DFT results

## ordered Sc$_{0.5}$Al$_{0.5}$N (space group P3m1, No. 156)
PBE results
remark: doubtful
hole mass (harmonic mean over directions): 4.704 m_e

## NaNCO (space group R3m, No. 160), external pressure of 5 GPa
PBEsol results
hole mass (harmonic mean over directions): 2.026 m_e
elastic constant C11: 58.13 GPa
elastic constant C12: 35.10 GPa
elastic constant C13: 47.61 GPa
elastic constant C33: 153.5 GPa

## cubic SrF2 (space group Fm-3m)
r2SCAN results
hole mass (harmonic mean over directions): 2.257 m_e

## InB$_3$N$_4$ (space group P$\bar{4}$3m, No. 215)
GFN1-xTB (tight binding) results
hole mass (harmonic mean over directions): 1.076 m_e
shear modulus (Hill average): 123.5 GPa
Young's modulus (Hill average): 318.1 GPa
elastic constant C11: 382.1 GPa
elastic constant C12: 182.8 GPa

## ordered Mg$_{0.5}$Zn$_{0.5}$Se (space group P3m1, No. 156)
PBEsol results
hole mass (harmonic mean over directions): 0.344 m_e
shear modulus (Hill average): 19.18 GPa
Young's modulus (Hill average): 51.53 GPa
elastic constant C11: 82.33 GPa
elastic constant C12: 43.21 GPa

## BaAlGeH (space group P3m1, No. 156)
PBE results
remark: doubtful
hole mass (harmonic mean over directions): 0.613 m_e

## CdZn2SSe2 (space group I-4m2)
PBEsol results
hole mass (harmonic mean over directions): 0.230 m_e
shear modulus (Hill average): 23.85 GPa
Young's modulus (Hill average): 63.71 GPa
elastic constant C11: 103.6 GPa
elastic constant C12: 34.20 GPa

## LaOCl (space group P4/nmm), at 1.5 GPa
PBEsol+D3 results
remark: doubtful
hole mass (harmonic mean over directions): 1.440 m_e

## CdBeSSe (space group P3m1, No. 156)
GLLB-SC results
hole mass (harmonic mean over directions): 0.540 m_e

## stishovite (SiO$_2$) (space group P4$_2$/mnm, No. 136)
PBEsol results
hole mass (harmonic mean over directions): 1.230 m_e
shear modulus (Hill average): 209.8 GPa
Young's modulus (Hill average): 507.8 GPa
elastic constant C11: 419.8 GPa
elastic constant C12: 196.6 GPa
elastic constant C13: 186.5 GPa
experimental value: shear modulus 220 GPa (stishovite), Young's modulus 536.16 GPa (stishovite, 298 K, isotropic aggregate average from single-crystal elastic constants), C11 453 GPa (stishovite (rutile structure), 298 K), C12 211 GPa (stishovite (rutile structure), 298 K), C13 203 GPa (stishovite (rutile structure), 298 K)

## cubic GaP, under biaxial strain of -0.5% in the (001) plane
LDA results
hole mass (harmonic mean over directions): 0.200 m_e
energy relative to the unstrained cell: 0.453 meV/atom
mean in-plane stress, positive in tension: -0.744 GPa
experimental value: unstrained GaP (F-43m): hole mass 0.6 m_e (single value)

## rutile MgF$_2$, ε_[001] = -1%, uniaxial
PBEsol+D3 results
hole mass (harmonic mean over directions): 2.977 m_e
energy relative to the unstrained cell: 0.470 meV/atom
uniaxial stress, positive in tension: -1.377 GPa

## cubic Rb$_2$S, ε_[001] = +0.75%, uniaxial
PW91 results
remark: doubtful
hole mass (harmonic mean over directions): 2.748 m_e

## cubic perovskite CsCdF₃ (space group #221)
revPBE results
remark: doubtful
hole mass (harmonic mean over directions): 1.233 m_e

## ScAl$_2$N$_3$ (space group I$\bar{4}$m2, No. 119)
PBE results
remark: doubtful
hole mass (harmonic mean over directions): 1.812 m_e

## ordered Mg$_{0.5}$Hg$_{0.5}$S (space group P$\bar{4}$m2, No. 115), ε_[001] = -2%, uniaxial
MS2 results
hole mass (harmonic mean over directions): 0.424 m_e
energy relative to the unstrained cell: 0.768 meV/atom
uniaxial stress, positive in tension: -0.455 GPa

## CdZn3O4 (space group P-43m)
MS2 results
remark: doubtful: the gap is so narrow that the bands may be inverted
hole mass (harmonic mean over directions): 0.199 m_e

## rutile HfO2 (space group P42/mnm)
r2SCAN+rVV10 results
hole mass (harmonic mean over directions): 1.912 m_e

## In2AlAs3 (space group I-4m2)
LDA results
remark: doubtful: the gap is so narrow that the bands may be inverted
hole mass (harmonic mean over directions): 0.054 m_e

## cubic BAs (space group F$\bar{4}$3m, No. 216), external pressure of 6 GPa
PBEsol results
hole mass (harmonic mean over directions): 0.232 m_e

## ordered Sc$_{0.5}$In$_{0.5}$N (space group P$\bar{4}$m2, No. 115), +1% biaxial strain in (001), no Poisson relaxation
PBEsol results
hole mass (harmonic mean over directions): 1.143 m_e
energy relative to the unstrained cell: 2.498 meV/atom
mean in-plane stress, positive in tension: 2.969 GPa

## antifluorite Li$_2$Se, +1.6% strain along the [001] axis, no transverse cell relaxation
r2SCAN results
hole mass (harmonic mean over directions): 0.624 m_e
energy relative to the unstrained cell: 0.950 meV/atom
uniaxial stress, positive in tension: 1.109 GPa

## HfSnC$_2$ (space group P$\bar{4}$m2, No. 115)
r2SCAN results
hole mass (harmonic mean over directions): 0.556 m_e

## C (space group Fd-3m), -1% biaxial strain in the (001) plane
PBE results
hole mass (harmonic mean over directions): 0.340 m_e
energy relative to the unstrained cell: 4.171 meV/atom
mean in-plane stress, positive in tension: -11.89 GPa
experimental value: C (diamond, Fd-3m): hole mass 1.1 m_e (single crystal, 1e+16 carriers per cm³, 300 K, type IIb, p-type, optical)